orthorhombic Sb2S3, Na_i by r²SCAN+rVV10 -> distance from the Na atom to its nearest neighbour, S (charge +1) 2.71 Å